First-principles data

At the r2SCAN+rVV10 level, LaCoSn2Bi (P4/mmm) shows a states at the Fermi level per eV per atom of its element (La 5d) of 0.37, a states at the Fermi level per eV per atom of its element (La 4f) of 0.071, a states at the Fermi level per eV per atom of its element (Co 3d) of 0.75, a states at the Fermi level per eV per atom of its element (Sn 5s) of 0.066, a states at the Fermi level per eV per atom of its element (Sn 5p) of 0.57 and a states at the Fermi level per eV per atom of its element (Bi 6s) of 0.061.
At the r2SCAN+U+rVV10 level, LiFeBr3 (Ama2) shows an electron mass within layers of 2.3 m_e, an electron density of states mass of 3.0 m_e, an effective density of conduction states at 300 K of 1.3e+20 per cm³, a distance to the next conduction band of its spin of 0.15 eV, a hole mass of 5.8 m_e and a hole mass within layers of 5.1 m_e.
According to DFT-r2SCAN, V3Mn4Fe (P4/mmm) has a nearest neighbours (V–Mn) of 2.53 Å and a nearest neighbours (Mn–Fe) of 2.58 Å.
According to DFT-r2SCAN, MgIn2 (Immm) has a quadrupole coupling size (In) of 52.7 MHz and a highest NQR line (In) of 8.04 MHz.